DFT results

Formula & Space group & System & Method & Substitution energy E$_{sub}$ [eV] \\
\hline
copper indium oxide (CuInO$_{2}$) & C2/m, no. 12 & Zn$_{Cu}$ defect, +0.75% biaxial strain in the (11-20) plane, 1/9 doping & MACE-MPA-0 (machine-learned potential) & -0.64 \\
Mg2Zn5O7 & R3m & Cu substituting for Zn (site 5 of 5), 1 in 15 & PET-OMat-S (machine-learned potential) & 2.47 \\